Formula; Case; Method; Remark; Result
Ga solute at the CSL-matched Cu(111)‖Ru(0001) interface; interfacial solute density of one atom per 0.72 nm², 13:12 surface cells in coincidence at 16.1°, ruthenium layer strained by -2.7% and -2.7%; DFT (r2SCAN); "not checked against measurements; an idealized interface, with no sites tried inside the Ru"; minimum segregation energy over all sites, relative to a substitutional site in bulk Cu (negative if bound) -0.31 eV
Si DB (back bonds: 2 Ge, 1 Si) near the HfO2/SiO2/Si0.75Ge0.25(001) interface (Si0.75Ge0.25 pseudomorphic to Si); 0.6 Å into the Si0.75Ge0.25 from interface 4, the lower (001) face of Si0.75Ge0.25 against SiO2, total charge 0, reaction: Si-H + H′2 → Si-H′ + HH′; DFT (r2SCAN); "one path at one site in one model; only H's modes are counted; the same calculation in HSE06 missed its lab check"; "forward-barrier shift from zero-point motion with hydrogen -0.132 eV; zero-point energy correction to the forward activation energy, with deuterium -0.093 eV; zero-point correction to the reverse barrier with hydrogen -0.131 eV; ΔZPE of the reverse barrier with deuterium -0.093 eV; zero-point vibrational energy (ZPVE) correction to the energy of reaction, with H 0.000 eV; ZPE(final state) − ZPE(initial state), D isotope 0.000 eV"
hydrogenated amorphous silicon carbonitride (SiCN:H) with 39% H (modelled as Si36N22C28H54); reaction Si-N + H2S → Si-SH + H-N of one molecule with one Si-N bond, mean over 3 typical bonds; rev-vdW-DF2 on r²SCAN+rVV10 geometries; "barely checked against measurements; the glass is a bond-switching model; probably about 0.2 eV too low, to judge by coupled cluster on molecules; many such bonds gave no path; at some sites the attacked bond doesn't fully break; at some sites it includes a lasting rearrangement of the glass"; ΔE‡ (relative to the separated gas molecule and glass) 1.53 eV
one Zr atom on free-standing monolayer h-BN with a six-atom hole (one ring) whose 6 rim atoms each carry one H; -; HSE06+rVV10 on r²SCAN+rVV10 geometries; not checked against measurements; through-plane migration barrier across the sheet from the landing site 0.31 eV